| Formula | Symmetry | Theory | Result |
|---|---|---|---|
| orthorhombic Bi2CoSbO8 | Cmmm, no. 65 | r2SCAN+U | per-atom electron population of the occupied Sb(5s) states 0.7; centroid of the occupied Sb 5s PDOS (EF = 0) -9.34 eV; per-atom electron population of the occupied Sb(5p) states 1.1; centroid of the occupied Sb 5p PDOS (EF = 0) -6.02 eV; per-atom electron population of the occupied O(2p) states 5.0; centroid of the occupied O 2p PDOS (EF = 0) -3.93 eV |
| UFe2B6 | Immm | r2SCAN | first-neighbor distance r(B–B) 1.72 Å; minimum iron–boron bond distance d_min 2.05 Å; minimum uranium–boron bond distance d_min 2.71 Å |
| rhombohedral BaCa2Mg2Ga2 | R-3m, no. 166 | r2SCAN | bare conduction-electron plasma energy Ep 1.96 eV; minimum unscreened plasma energy over polarizations 1.75 eV; energy of the lowest plasmon mode 10.31 eV; solar absorptance αs (opaque) 50 %; visible light transmittance of a 10 nm film 27 %; energy width ΔE of the hyperbolic window 0.00 eV |
| Rh2CoSb | I4/mmm | r2SCAN | bare conduction-electron plasma energy Ep 5.26 eV; minimum unscreened plasma energy over polarizations 4.37 eV; energy of the lowest plasmon mode 22.27 eV; solar absorptance αs (opaque) 43 %; visible light transmittance of a 10 nm film 17 %; energy width ΔE of the hyperbolic window 0.00 eV |
| cubic La8GaAl7O24 | Pm-3m, no. 221 | r2SCAN | cell volume per atom 11 Å³ per atom |
| monoclinic Na3GaCr2O6 | C2/m, no. 12 | r2SCAN+U | average chromium spin moment with its induced spin polarisation included 3 Bohr magnetons |
| AgF3 | Im-3 | r2SCAN | per-atom electron population of the occupied Ag(4d) states 8.8; centre of gravity of the occupied Ag 4d states with respect to the top of the valence band -3.59 eV; per-atom electron population of the occupied F(2p) states 5.6; centre of gravity of the occupied F 2p states with respect to the top of the valence band -2.70 eV |
| monoclinic K2NiPd2O6 | C2/m, no. 12 | HSE06 | calculated bandgap 2.8 eV |
| orthorhombic Y3SbO7 | Cmcm, no. 63 | r2SCAN | EFG Vzz (Sb) 13.4 ×10²¹ V/m²; ηQ(Sb) 0.32; Sb NQCC (absolute value) 176 MHz; highest ν_NQR(Sb) 51.7 MHz |
| trigonal IrSe2F | P3m1, no. 156 | r2SCAN+rVV10 | electron effective mass 0.84 m₀ |
| Y12Ni6Pt | Im-3 | r2SCAN | first-neighbor distance r(Ni–Ni) 2.36 Å; minimum yttrium–nickel bond distance d_min 2.67 Å; minimum yttrium–platinum bond distance d_min 3.37 Å |
| tetragonal CaNiF4 | I4/mcm, no. 140 | r2SCAN+U | mean Ca Bader volume 11.0 Å³; mean Ni Bader volume 9.9 Å³; mean F Bader volume 13.3 Å³ |